HSE06 gives a Ga vacancy near the interface of Si3N4 on the polar faces of Al0.25Ga0.75N (0.7 Å into the Al0.25Ga0.75N from interface 1, the metal face, (0001), of Al0.25Ga0.75N against Si3N4, at a site bonded to 4 N) (remark: one site in one model; a metastable level; this method missed its lab check) a transition level above valence band of Al0.25Ga0.75N (0/-1) of 1.68 eV, a transition level below conduction band of Al0.25Ga0.75N (0/-1) of 2.05 eV, a transition level above valence band of amorphous Si3N4 (0/-1) of 0.93 eV and a transition level below conduction band of amorphous Si3N4 (0/-1) of 3.51 eV.